Simulation summary

Crystal	System	Functional	Remark	Apparent activation energy relative to the separated reactants [eV]
clean Ru(0001) surface	reaction C8H18O3P* + H2O → OctPO3H2 + OH* at a full inhibitor layer of octylphosphonic acid (bound by OctPO3H2 → PC8H18O3* + ½ H2; 5.7 per nm²), surface cell area 1.57 nm²	optB88-vdW//r2SCAN+rVV10	r2SCAN+rVV10 missed its lab check on layers' densities and losses; a higher saddle may lie on the way; other bonds change too	2.31